Simulation summary

1. orthorhombic Rb₃As₉P₂ in Pbcn: r2SCAN+rVV10 change of the mean refractive index with pressure 131.55 10⁻³ per GPa, largest acousto-optic figure of merit for longitudinal sound 430.90 10⁻¹⁵ s³/kg, largest Brillouin figure n⁷p²/ρv 4212.6 10⁻⁹ m² s/kg
2. tetragonal PbTiO3 in P4mm: r2SCAN+rVV10 change of the mean refractive index with pressure 35.70 10⁻³ per GPa, largest stress-optic coefficient 8.87 per TPa, largest acousto-optic figure of merit for longitudinal sound 74.69 10⁻¹⁵ s³/kg, largest Brillouin figure n⁷p²/ρv 1427 10⁻⁹ m² s/kg
3. tetragonal CuZnAuI₄ in I4̄: r2SCAN+rVV10 change of the mean refractive index with pressure 33.06 10⁻³ per GPa, largest stress-optic coefficient 105.9 per TPa, largest acousto-optic figure of merit for longitudinal sound 135.47 10⁻¹⁵ s³/kg, largest Brillouin figure n⁷p²/ρv 1829.6 10⁻⁹ m² s/kg
4. tetragonal Y₂O(TeO₃)₂ in P4₂/ncm: r2SCAN change of the mean refractive index with pressure 4.94 10⁻³ per GPa, largest stress-optic coefficient 4.67 per TPa, largest acousto-optic figure of merit for longitudinal sound 2.42 10⁻¹⁵ s³/kg, largest Brillouin figure n⁷p²/ρv 139.7 10⁻⁹ m² s/kg
5. tetragonal TiSnO₄ in I4₁md: r2SCAN change of the mean refractive index with pressure -2.21 10⁻³ per GPa, largest stress-optic coefficient 11.3 per TPa, largest acousto-optic figure of merit for longitudinal sound 2.99 10⁻¹⁵ s³/kg, largest Brillouin figure n⁷p²/ρv 161.3 10⁻⁹ m² s/kg
6. MgP2 in P41212: r2SCAN+rVV10 change of the mean refractive index with pressure 7.86 10⁻³ per GPa, largest stress-optic coefficient 27.36 per TPa, largest acousto-optic figure of merit for longitudinal sound 6.30 10⁻¹⁵ s³/kg, largest Brillouin figure n⁷p²/ρv 655 10⁻⁹ m² s/kg
7. rhombohedral KNaCu₆S₄ in R3̄m: r2SCAN+rVV10 change of the mean refractive index with pressure 66.14 10⁻³ per GPa, largest stress-optic coefficient 35.14 per TPa, largest acousto-optic figure of merit for longitudinal sound 147.67 10⁻¹⁵ s³/kg, largest Brillouin figure n⁷p²/ρv 3511 10⁻⁹ m² s/kg
8. Ba(IO3)2 in Cc: r2SCAN+rVV10 change of the mean refractive index with pressure 33.31 10⁻³ per GPa, largest stress-optic coefficient 14.5 per TPa, largest acousto-optic figure of merit for longitudinal sound 56.41 10⁻¹⁵ s³/kg, largest Brillouin figure n⁷p²/ρv 830.2 10⁻⁹ m² s/kg
9. tetragonal RbAlTe₂ in I4/mcm: r2SCAN+rVV10 change of the mean refractive index with pressure 46.09 10⁻³ per GPa, largest stress-optic coefficient 39.9 per TPa, largest acousto-optic figure of merit for longitudinal sound 80.66 10⁻¹⁵ s³/kg, largest Brillouin figure n⁷p²/ρv 1178.7 10⁻⁹ m² s/kg
10. rhombohedral Rb₂(SeH)I in R3m: r2SCAN+rVV10 change of the mean refractive index with pressure 42.09 10⁻³ per GPa, largest stress-optic coefficient 22.83 per TPa, largest acousto-optic figure of merit for longitudinal sound 49.20 10⁻¹⁵ s³/kg, largest Brillouin figure n⁷p²/ρv 288.5 10⁻⁹ m² s/kg
11. tetragonal Cd₂PCl in I4̄2d: r2SCAN+rVV10 change of the mean refractive index with pressure 9.36 10⁻³ per GPa, largest acousto-optic figure of merit for longitudinal sound 10.79 10⁻¹⁵ s³/kg, largest Brillouin figure n⁷p²/ρv 257.3 10⁻⁹ m² s/kg
12. monoclinic Rb₂TlP₇ in Cc: r2SCAN+rVV10 change of the mean refractive index with pressure 132.79 10⁻³ per GPa, largest stress-optic coefficient 153 per TPa, largest acousto-optic figure of merit for longitudinal sound 508.67 10⁻¹⁵ s³/kg, largest Brillouin figure n⁷p²/ρv 4307.7 10⁻⁹ m² s/kg
13. rhombohedral CaCN₂ in R3̄m: r2SCAN+rVV10 change of the mean refractive index with pressure 6.00 10⁻³ per GPa, largest acousto-optic figure of merit for longitudinal sound 2.47 10⁻¹⁵ s³/kg, largest Brillouin figure n⁷p²/ρv 535.3 10⁻⁹ m² s/kg
14. cubic Rb₂Sn₂Te₃ in I2₁3: r2SCAN change of the mean refractive index with pressure 167.68 10⁻³ per GPa, largest Brillouin figure n⁷p²/ρv 2851.4 10⁻⁹ m² s/kg
15. monoclinic NaAgZnSiS₄ in Pc: r2SCAN+rVV10 change of the mean refractive index with pressure 7.90 10⁻³ per GPa, largest stress-optic coefficient 33.3 per TPa, largest acousto-optic figure of merit for longitudinal sound 7.04 10⁻¹⁵ s³/kg, largest Brillouin figure n⁷p²/ρv 320.2 10⁻⁹ m² s/kg